At the EAM (force field) level, orthorhombic Pt3Cu7 in Amm2, No. 38 shows a modulus of rigidity (Hill average) of 47.62 GPa, a modulus of elasticity (Hill average) of 129.2 GPa, a Poisson's ratio (Hill) of 0.357, a longitudinal wave speed c_L in a polycrystal of 3.901 km s⁻¹, a polycrystalline transverse sound velocity of 1.841 km s⁻¹ and a Debye temperature Θ_D from the average sound velocity of 268.1 K.
At the r2SCAN level, MnNi7 in R-3m (remark: doubtful) shows a modulus of rigidity (Hill average) of 96.13 GPa, a modulus of elasticity (Hill average) of 248.2 GPa, an elastic stiffness c11 of 351.5 GPa, an elastic stiffness c12 of 134.8 GPa, an elastic stiffness c13 of 107.2 GPa and an elastic stiffness c33 of 381.0 GPa.
At the HSE06 level, ScCr2Ge2 in I4/mmm (remark: doubtful: the cell is unstable against strain in DFT) shows a modulus of rigidity (Hill average) of 43.35 GPa, a modulus of elasticity (Hill average) of 112.4 GPa, a Poisson's ratio (Hill) of 0.297, a longitudinal wave speed c_L in a polycrystal of 5.163 km s⁻¹, a polycrystalline transverse sound velocity of 2.776 km s⁻¹ and a Debye temperature Θ_D from the average sound velocity of 356.3 K.
According to MACE-MPA-0 (machine-learned potential), Zr2MnIr2RuAl2 in P-4m2 has a modulus of rigidity (Hill average) of 77.61 GPa, a modulus of elasticity (Hill average) of 204.1 GPa, an elastic stiffness c11 of 304.0 GPa, an elastic stiffness c12 of 97.62 GPa, an elastic stiffness c13 of 150.6 GPa and an elastic stiffness c33 of 249.9 GPa.
According to MACE-MPA-0 (machine-learned potential), rhombohedral KMg4Bi3 in R-3m, No. 166 has a modulus of rigidity (Hill average) of 10.69 GPa, a modulus of elasticity (Hill average) of 27.31 GPa, an elastic stiffness c11 of 42.13 GPa, an elastic stiffness c12 of 19.40 GPa, an elastic stiffness c13 of 10.00 GPa and an elastic stiffness c33 of 28.12 GPa.
At the PET-MAD-S 1.6 (machine-learned potential) level, monoclinic ordered In1.25Ga0.25Al0.5NSb in Pm, No. 6 shows a modulus of rigidity (Hill average) of 24.03 GPa, a modulus of elasticity (Hill average) of 64.39 GPa, a Poisson's ratio (Hill) of 0.340, a longitudinal wave speed c_L in a polycrystal of 4.131 km s⁻¹, a polycrystalline transverse sound velocity of 2.035 km s⁻¹ and a Debye temperature Θ_D from the average sound velocity of 242.1 K.
At the MACE-MPA-0 (machine-learned potential) level, Y4CuZn in P4/mmm shows a modulus of rigidity (Hill average) of 26.29 GPa, a modulus of elasticity (Hill average) of 67.36 GPa, an elastic stiffness c11 of 86.76 GPa, an elastic stiffness c12 of 33.48 GPa, an elastic stiffness c13 of 38.80 GPa and an elastic stiffness c33 of 67.95 GPa.
According to PET-MAD-S 1.6 (machine-learned potential), Ir6LiAl5 in Cmmm has a modulus of rigidity (Hill average) of 133.7 GPa, a modulus of elasticity (Hill average) of 331.4 GPa, a Poisson's ratio (Hill) of 0.239, a longitudinal wave speed c_L in a polycrystal of 5.369 km s⁻¹, a polycrystalline transverse sound velocity of 3.144 km s⁻¹ and a Debye temperature Θ_D from the average sound velocity of 438.6 K.
According to GFN1-xTB (tight binding), cubic B4As3P in P-43m, No. 215 has a modulus of rigidity (Hill average) of 129.8 GPa, a modulus of elasticity (Hill average) of 305.1 GPa, an elastic stiffness c11 of 290.0 GPa, an elastic stiffness c12 of 89.64 GPa and an elastic stiffness c44 of 154.4 GPa.
According to PET-OMAD-S (machine-learned potential), orthorhombic Li3PSe4 in Pmn2_1, No. 31 has a modulus of rigidity (Hill average) of 10.04 GPa, a modulus of elasticity (Hill average) of 26.76 GPa, a Poisson's ratio (Hill) of 0.332, a longitudinal wave speed c_L in a polycrystal of 3.436 km s⁻¹, a polycrystalline transverse sound velocity of 1.723 km s⁻¹ and a Debye temperature Θ_D from the average sound velocity of 203.6 K.
According to vdW-DF2, monoclinic PtAgO2 in P2/m, No. 10 has a modulus of rigidity (Hill average) of 32.47 GPa, a modulus of elasticity (Hill average) of 88.41 GPa, a Poisson's ratio (Hill) of 0.361, a longitudinal wave speed c_L in a polycrystal of 4.031 km s⁻¹ and a polycrystalline transverse sound velocity of 1.879 km s⁻¹.
According to PBEsol, monoclinic Zn2HgS2Te in Cm, No. 8 (at the lattice parameters of Cd2HgS2Te) has a modulus of rigidity (Hill average) of 21.06 GPa, a modulus of elasticity (Hill average) of 50.10 GPa, a Poisson's ratio (Hill) of 0.189, a longitudinal wave speed c_L in a polycrystal of 3.252 km s⁻¹, a polycrystalline transverse sound velocity of 2.013 km s⁻¹ and a Debye temperature Θ_D from the average sound velocity of 218.0 K.
At the PBEsol level, BaTaIrO6 in P312 shows a modulus of rigidity (Hill average) of 34.15 GPa, a modulus of elasticity (Hill average) of 91.55 GPa, an elastic stiffness c11 of 180.8 GPa, an elastic stiffness c12 of 96.01 GPa, an elastic stiffness c13 of 64.81 GPa and an elastic stiffness c33 of 102.1 GPa.
According to MACE-MPA-0 (machine-learned potential), orthorhombic ordered Co2Si0.5Ge0.5 in Pmc2_1, No. 26 has a modulus of rigidity (Hill average) of 89.60 GPa, a modulus of elasticity (Hill average) of 236.0 GPa, a Poisson's ratio (Hill) of 0.317, a longitudinal wave speed c_L in a polycrystal of 6.318 km s⁻¹, a polycrystalline transverse sound velocity of 3.269 km s⁻¹ and a Debye temperature Θ_D from the average sound velocity of 488.3 K.
According to PBEsol, rhombohedral ZnSnO3 in R32, No. 155 (at the lattice parameters of ZnPbO3) has a modulus of rigidity (Hill average) of 35.07 GPa, a modulus of elasticity (Hill average) of 95.19 GPa, an elastic stiffness c11 of 194.4 GPa, an elastic stiffness c12 of 101.6 GPa and an elastic stiffness c13 of 54.26 GPa.
At the PET-OMat-S (machine-learned potential) level, tetragonal Ru12Al2Ge in I4/m, No. 87 shows a modulus of rigidity (Hill average) of 85.20 GPa, a modulus of elasticity (Hill average) of 229.5 GPa, an elastic stiffness c11 of 340.5 GPa, an elastic stiffness c12 of 214.0 GPa, an elastic stiffness c13 of 196.9 GPa and an elastic stiffness c33 of 354.1 GPa.
At the MACE-MPA-0 (machine-learned potential) level, monoclinic Mn2Fe2Ge2N in C2/m, No. 12 shows a modulus of rigidity (Hill average) of 50.69 GPa, a modulus of elasticity (Hill average) of 129.2 GPa, a Poisson's ratio (Hill) of 0.275, a longitudinal wave speed c_L in a polycrystal of 4.561 km s⁻¹, a polycrystalline transverse sound velocity of 2.541 km s⁻¹ and a Debye temperature Θ_D from the average sound velocity of 373.1 K.
According to PET-MAD-S 1.6 (machine-learned potential), hexagonal Hf4GaGeB2 in P-6m2, No. 187 has a modulus of rigidity (Hill average) of 74.23 GPa, a modulus of elasticity (Hill average) of 184.1 GPa, an elastic stiffness c11 of 195.1 GPa, an elastic stiffness c12 of 68.66 GPa, an elastic stiffness c13 of 81.32 GPa and an elastic stiffness c33 of 210.3 GPa.
At the N12 level, Ca2AuP in R3m shows a modulus of rigidity (Hill average) of 18.85 GPa, a modulus of elasticity (Hill average) of 48.81 GPa, an elastic stiffness c11 of 70.23 GPa, an elastic stiffness c12 of 29.56 GPa and an elastic stiffness c13 of 24.92 GPa.
According to SevenNet-0 (machine-learned potential), orthorhombic SrIrCo in Imma, No. 74 has a modulus of rigidity (Hill average) of 11.86 GPa, a modulus of elasticity (Hill average) of 33.91 GPa, a Poisson's ratio (Hill) of 0.430, a longitudinal wave speed c_L in a polycrystal of 3.062 km s⁻¹, a polycrystalline transverse sound velocity of 1.075 km s⁻¹ and a Debye temperature Θ_D from the average sound velocity of 138.1 K.
At the PET-OMat-S (machine-learned potential) level, Co3Al2Si in P-3m1 shows a modulus of rigidity (Hill average) of 76.12 GPa, a modulus of elasticity (Hill average) of 201.0 GPa, an elastic stiffness c11 of 324.2 GPa, an elastic stiffness c12 of 137.8 GPa, an elastic stiffness c13 of 101.0 GPa and an elastic stiffness c33 of 352.9 GPa.
At the PET-OMat-S (machine-learned potential) level, FeCu7 in I4/mmm shows a modulus of rigidity (Hill average) of 47.57 GPa, a modulus of elasticity (Hill average) of 128.3 GPa, an elastic stiffness c11 of 176.7 GPa, an elastic stiffness c12 of 119.0 GPa, an elastic stiffness c13 of 128.1 GPa and an elastic stiffness c33 of 168.1 GPa.
According to PET-MAD-S 1.6 (machine-learned potential), AlInS2 in R-3m has a modulus of rigidity (Hill average) of 29.13 GPa, a modulus of elasticity (Hill average) of 76.11 GPa, an elastic stiffness c11 of 124.4 GPa, an elastic stiffness c12 of 38.49 GPa, an elastic stiffness c13 of 37.32 GPa and an elastic stiffness c33 of 114.5 GPa.
At the PET-OMat-S (machine-learned potential) level, tetragonal TaTiRu2 in P4/mmm, No. 123 shows a modulus of rigidity (Hill average) of 70.42 GPa, a modulus of elasticity (Hill average) of 191.4 GPa, an elastic stiffness c11 of 326.3 GPa, an elastic stiffness c12 of 159.9 GPa, an elastic stiffness c13 of 190.4 GPa and an elastic stiffness c33 of 301.8 GPa.
According to PET-MAD-S 1.6 (machine-learned potential), monoclinic ordered In0.2Ga0.6Al0.2Sb in Cm, No. 8 has a modulus of rigidity (Hill average) of 25.66 GPa, a modulus of elasticity (Hill average) of 65.08 GPa, a Poisson's ratio (Hill) of 0.268, a Vickers hardness predicted by an empirical model of 3.875 GPa, a longitudinal wave speed c_L in a polycrystal of 3.918 km s⁻¹ and a polycrystalline transverse sound velocity of 2.206 km s⁻¹.
At the PBEsol level, tetragonal Cs3Ag2I in P4/mmm, No. 123 shows a modulus of rigidity (Hill average) of 6.55 GPa, a modulus of elasticity (Hill average) of 16.20 GPa, an elastic stiffness c11 of 18.60 GPa, an elastic stiffness c12 of 6.64 GPa and an elastic stiffness c13 of 6.87 GPa.
According to MACE-MPA-0 (machine-learned potential), orthorhombic YLuPt2In4 in Amm2, No. 38 has a modulus of rigidity (Hill average) of 25.13 GPa, a modulus of elasticity (Hill average) of 68.79 GPa, a Poisson's ratio (Hill) of 0.369, a longitudinal wave speed c_L in a polycrystal of 3.400 km s⁻¹, a polycrystalline transverse sound velocity of 1.551 km s⁻¹ and a Debye temperature Θ_D from the average sound velocity of 185.4 K.
According to MACE-MPA-0 (machine-learned potential), rhombohedral Ta3Mo5 in R32, No. 155 has a modulus of rigidity (Hill average) of 49.97 GPa, a modulus of elasticity (Hill average) of 137.6 GPa, an elastic stiffness c11 of 241.9 GPa, an elastic stiffness c12 of 131.2 GPa, an elastic stiffness c13 of 174.5 GPa and an elastic stiffness c33 of 234.0 GPa.
According to PBEsol, hexagonal ordered Mg0.5Zn0.5Se in P-6m2, No. 187 has a modulus of rigidity (Hill average) of 17.50 GPa, a modulus of elasticity (Hill average) of 47.62 GPa, an elastic stiffness c11 of 85.88 GPa, an elastic stiffness c12 of 65.04 GPa, an elastic stiffness c13 of 35.42 GPa and an elastic stiffness c33 of 76.74 GPa.
According to vdW-DF-cx, rhombohedral BaPbI in R-3m, No. 166 has a modulus of rigidity (Hill average) of 7.67 GPa, a modulus of elasticity (Hill average) of 20.14 GPa, an elastic stiffness c11 of 34.81 GPa, an elastic stiffness c12 of 19.69 GPa, an elastic stiffness c13 of 12.91 GPa and an elastic stiffness c33 of 16.97 GPa.
According to MACE-MPA-0 (machine-learned potential), cubic Cu6SnTeS8 in F-43m, No. 216 has a modulus of rigidity (Hill average) of 15.63 GPa, a modulus of elasticity (Hill average) of 40.89 GPa, an elastic stiffness c11 of 47.10 GPa, an elastic stiffness c12 of 29.57 GPa, an elastic stiffness c44 of 23.02 GPa and a Poisson's ratio (Hill) of 0.308.
According to PET-MAD-S 1.6+D3(BJ) (machine-learned potential), hexagonal RbPbP in P6_3mc, No. 186 has a modulus of rigidity (Hill average) of 16.40 GPa, a modulus of elasticity (Hill average) of 40.87 GPa, an elastic stiffness c11 of 47.02 GPa, an elastic stiffness c12 of 17.32 GPa, an elastic stiffness c13 of 17.41 GPa and an elastic stiffness c33 of 43.56 GPa.